DFT results

hexafluorobutadiene adsorbed on fluorinated monoclinic HfO2(001), with 7.6 bridging F per nm², coverage 0.95 per nm², intact | r2SCAN+rVV10 (remark: one of several forms of this termination; the surface is metastable, as it has a lower form; at best metastable, as a reacted form is lower in r2SCAN+rVV10) | net Bader charge of the adsorbate -0.09 e | adsorption-induced vacuum level shift 0.40 eV
NH3/fluorinated α-Al2O3(0001) (15.3 bridging F nm⁻²), 0.73 intact molecules per nm² | r2SCAN+rVV10 | net Bader charge of the adsorbate 0.03 e | adsorption-induced vacuum level shift -0.50 eV
MoO2Br2 adsorbed on Mo(110) with an O precoverage of 6.2 nm⁻², simulation cell of 1.12 nm² in the surface plane | rev-vdW-DF2 (remark: the layer rearranges into a higher form than its reference, and a lower one may exist; it may split as it lands) | net Bader charge of the adsorbate -2.19 e | adsorbate-induced work function change -0.13 eV | highest unscaled harmonic adsorbate frequency ω_max 516 1/cm
NH2 adsorbate on Ru/Si-terminated RuSi(110) in the CsCl structure | rev-vdW-DF2 | net Bader charge of the adsorbate -0.63 e | adsorption-induced work function shift Δφ for a surface area of 0.97 nm² per adsorbate -0.56 eV | highest unscaled harmonic adsorbate frequency ω_max 3450 1/cm
cyclo[CH(SiH)CHCHCHCH] adsorbed on Sc/Si-terminated ScSi(010) (axes c < a < b) | rev-vdW-DF2 (remark: the program warned about an electronic state) | net Bader charge of the adsorbate -0.87 e | adsorption-induced work function shift Δφ for a surface area of 1.16 nm² per adsorbate 0.09 eV | highest unscaled harmonic adsorbate frequency ω_max 3107 1/cm
Si2H6 on β-Si3N4(0001) (6.0 F/nm², 6.0 NH/nm²), 0.67 intact molecules per nm² | r2SCAN+rVV10 (remark: some Bader basins are ill defined) | net Bader charge of the adsorbate 0.04 e
CCHCHCHC adsorbate on Ir(211) | rev-vdW-DF2 | net Bader charge of the adsorbate -0.69 e | adsorption-induced work function shift Δφ for a surface area of 1.09 nm² per adsorbate -0.61 eV | highest unscaled harmonic adsorbate frequency ω_max 3082 1/cm
CH2CCCHCHCH adsorbed on Al/Ir-terminated IrAl(110) | rev-vdW-DF2 | net Bader charge of the adsorbate -1.11 e | adsorption-induced work function shift Δφ for a surface area of 1.02 nm² per adsorbate -0.76 eV | highest unscaled harmonic adsorbate frequency ω_max 3095 1/cm
NH2 adsorbed on the clean β-Ga2O3(010) surface, 0.73 intact molecules per nm² | r2SCAN+rVV10 (remark: the gap nearly closes, so it's sensitive to the cell and method; the surface is metastable, as it has a lower form) | net Bader charge of the adsorbate -0.46 e | adsorption-induced vacuum level shift -0.30 eV | absolute net spin population of the adsorbate from Hirshfeld analysis 0.00 Bohr magnetons
MoO2Cl2 on θ-TaN(0001), clean Ta-terminated slab, 1.12 intact molecules per nm² | r2SCAN+rVV10 (remark: partly dissociated, with a bond stretched by over 18%; the surface is metastable, as it has a lower form; at best metastable, as a reacted form is lower in r2SCAN+rVV10) | net Bader charge of the adsorbate -2.45 e | work function shift upon adsorption -0.81 eV
H2O2 adsorbed on bare monoclinic ZrO2(-111), coverage 0.75 per nm², intact | r2SCAN+rVV10 (remark: at best metastable, as a reacted form is lower in r2SCAN+rVV10) | net Bader charge of the adsorbate -0.06 e | adsorption-induced vacuum level shift 0.27 eV
N adatom on Ru(0001) precovered with 11.8 F atoms per nm², simulation cell of 1.02 nm² in the surface plane | rev-vdW-DF2 | net Bader charge of the adsorbate -0.73 e | adsorbate-induced work function change 0.46 eV | highest unscaled harmonic adsorbate frequency ω_max 564 1/cm